Simulation summary

[HISS] an O vacancy near the interface of amorphous HfO2 on amorphous InGaZnO4, 1.8 Å into the amorphous HfO2 from interface 2, at a site bonded to 3 Hf (remark: one site in one model; one charge is only metastable; the defect moves or rebonds away from this site; the carrier is trapped on other atoms nearby; not converged with the cell's size; a lower structure may be missing; the same calculation in HSE06 missed its lab check): defect level (+2/0) above EV of a-InGaZnO4 = 4.93 eV
[HISS] oxygen-vacancy–nitrogen complex near the interface of an amorphous SiO2 film on amorphous InGaZnO4, a-InGaZnO4 side of interface 1, d = 0.8 Å (remark: one site in one model; the glass itself may hold the carrier; the same calculation in HSE06 missed its lab check): defect level (0/-1) above EV of a-InGaZnO4 = 2.79 eV
[HISS] oxygen vacancy (V_O) close to the interface between amorphous Al2O3 and amorphous InGaZnO4, interface 2, depth 2.5 Å into a-InGaZnO4, CN(Ga) = 1, CN(In) = 2, CN(Zn) = 1 (remark: one site in one model; one charge is only metastable; the glass itself may hold the carrier; a nearby site is lower; a lower state of another sort isn't counted; a lower structure may be missing; the same calculation in HSE06 missed its lab check): defect level (+2/+1) above EV of a-InGaZnO4 = 4.04 eV